Calculated properties

aqueous oxidation of the Si-H bond of Si(SiH3)F2-H (a cluster model of silicon) by H2O2 with F⁻, 3 further explicit waters, etchant at 1 mol/L, its parts already together, multistep oxidation; PBE0-D3(BJ)/SMD//B3LYP-D4 (remark: this method missed its lab check; the change with temperature is unreliable); log10 k (Eyring, per bond, k in s⁻¹, 80 °C, 1 M preassociated etchant): 4.1
TiAl3 (I4/mmm), D022 structure, in shear on (010) along [100], other stresses relaxed; r2SCAN meta-GGA; τ_true(γ = 1.4%): 1.96 GPa; τ_true(γ = 3.5%): 4.87 GPa; τ_true(γ = 7%): 9.49 GPa; τ_true(γ = 10.5%): 13.7 GPa; τ_true(γ = 14%): 17.1 GPa; τ_true(γ = 17.5%): 19.6 GPa
adsorbate-free Cu (111) facet, surface Cu atom (bonded to H and 9 Cu; 0.1 Å above the adsorbate-free surface's top heavy atom; one of 3 alike) beside the adsorbed product of the step BH3 → BH2* + H*, coverage 1.14 per nm²; PBEsol ΔSCF on r²SCAN+rVV10 geometries (remark: its lab check passed, but had no case like this; the product may have lower forms); Cu 2p3/2 binding energy (referenced to the Fermi level, calibrated to one measured line): 932.70 eV; Cu 2p3/2 core-level shift with respect to the substrate line: -0.11 eV
elementary step SiH2Cl2* → SiH2Cl* + Cl* on Mo3Si(110) (Si termination) with CO pre-adsorbed at 3.0 per nm², 1.35 nm² cell; RPBE//rev-vdW-DF2 (remark: not checked against measurements; an adsorbed state may be short-lived; it may split as it lands); reaction energy for separately adsorbed reactants and products: 0.12 eV
β-Si3N4(0001) with 6.0 NH2 and 6.0 NH per nm², band of the symmetric Si-N stretch of NH bonded to two Si (mixed with the skeletal bend at Si bonded to C, N and two O; antisymmetric Si-O stretch of O bonded to C and Si; the higher in wavenumber of 2 such; one mode per cell) at the reacting site after the step N-H* + Si(nPr)(OMe)3 → N-Si(nPr)(OMe)2* + MeOH, 1.5 nm² cell; rev-vdW-DF2 (remark: not checked against measurements; the product may have lower forms); IR intensity per cell with the field normal to the surface: 2.4 km/mol
a-Ga-Zn-O (cation ratio Ga:Zn = 2:1), O atom (bonded to 2 Ga and 1 Zn at 1.82 to 1.88 Å), defect-free, quenched sample 8; LAK on r²SCAN geometries (remark: such values missed their lab check; a learned potential made the glass); ¹⁷O QCC (C_Q): 5.39 MHz
gas-phase dissociative ionization e⁻ + TiCl3(dmae) → TiCl2(dmae)⁺ + Cl + 2 e⁻, dmae: 2-dimethylaminoethoxo; ωB97M-V//ωB97X-D3(BJ) (remark: not checked against measurements); E_th (thermochemical, 0 K): 10.20 eV
amorphous InGaZnO_x (In/Ga/Zn molar ratio 1/3/2), hydroxyl's O at interstitial H (charge -1; with two electrons trapped on metals); HSE06 ΔSCF on r²SCAN geometries (remark: a learned potential made the glass; some sites may ionize in a larger cell; some sites include a lasting rearrangement of the glass; most sites are probably less stable than at charge +1); 1σ width of the O 1s core-level shift (CLS) distribution for 33 sites: 0.50 eV